Simulation summary

At the HSE06, on r2SCAN+rVV10's cells level, CsAgBr$_2$ (#129) shows a slope of the HSE06 band gap with pressure of 101 meV per GPa and a HSE06 gap's slope with the logarithm of the volume of -1.98 eV.

At the r²SCAN level, MgPb$_5$ (#123) (NSP calculation) shows a density of 9.97 g/cm³, a cohesive energy of 2.65 eV/atom and a states at Fermi level of 0.47 per eV per atom.